Compound	Space group	Functional	Result
Sc3OCl7	P3m1, trigonal	r2SCAN+rVV10 shifted to the HSE06 gap	direct optical absorption onset E_onset at 1 μm⁻¹ 5.07 eV; theoretical blueshift of the absorption onset from the bandgap 0.11 eV; direct optical absorption onset E_onset at 10 μm⁻¹ 5.69 eV; 589 nm absorption coefficient due to k-conserving transitions 0.00 per μm; ideal solar conversion efficiency of a 0.5 micron thick PV cell without phonon-assisted absorption 0.0 %
K2AgPu3O12	R-3m, rhombohedral	r2SCAN+U	shortest Pu–O distance 1.78 angstrom; shortest K–O distance 2.68 angstrom; shortest Ag–O distance 2.86 angstrom
ZnGa2S4	R-3m, rhombohedral	r2SCAN+rVV10	valence-band hole effective mass within the ab plane 0.66 m0
MnNi6Sb	P-6m2, hexagonal	DFT (r2SCAN)	formation energy from the elements -0.1 eV/atom
C12H16N4NiO4S	C2/c	r2SCAN+rVV10	ΔE_hull 155 meV atom⁻¹; cohesive energy per atom 4.76 eV/atom; theoretical density 1.74 g/cm3
CsKPb2Cl6	R3, rhombohedral	r2SCAN+SOC	SOC-induced valence-band spin splitting 11 meV; valence-band spin-splitting coefficient α 0.32 eV Å; spin splitting of the conduction band 150 meV; spin-splitting coefficient α_CB 1.2 eV Å
Y3Pt4In7	C2/m, monoclinic	DFT (r2SCAN)	hyperbolic bandwidth 0.00 eV; average interband ε₂ between 800 and 2500 nm 49
LaCo2Ge2	I4/mmm	DFT (r2SCAN)	La 5d projected DOS at the Fermi level (states/eV per La atom) 0.72; La 4f projected DOS at the Fermi level (states/eV per La atom) 0.076; Co 3d projected DOS at the Fermi level (states/eV per Co atom) 0.80; Ge 4s projected DOS at the Fermi level (states/eV per Ge atom) 0.028; Ge 4p projected DOS at the Fermi level (states/eV per Ge atom) 0.27